Simulation summary

| Crystal | Space group | System | Functional | Remark | Work function [eV] | measured |
|---|---|---|---|---|---|---|
| platinum monoboride | - | slab model of the (11-20) surface, about 9 Å thick | HSE06 | doubtful | 5.14 | - |
| Pd3RhSc4(110) | P4/mmm | 9.1 Å film | HSE06 | - | 3.67 | - |
| WTaTi(11-20) | P3m1 | 4.5 Å film | r²SCAN+D3(BJ) | - | 4.57 | - |
| Pd7Pt2(10-10) | P-62m | 13.1 Å film | vdW-DF-cx | - | 5.49 | - |
| GaIn2Zr(100) | I4/mmm | 8.2 Å film | mTASK | doubtful: the run may have ended in a false, metastable or unconverged electronic or spin state | 3.84 | - |
| rutile molybdenum(IV) oxide(110) | - | 10.4 Å film | PBEsol | - | 5.31 | MoO2 (P21/c): work function = 5.9 eV (photoemission spectroscopy) |
| fcc metallic silver(311) | - | 15.9 Å film | PBEsol | - | 4.33 | Ag (fcc, Fm-3m): work function = 4.26 eV |
| Nb3HfC2N2(010) | Cm | 6.1 Å film | r²SCAN | - | 4.02 | - |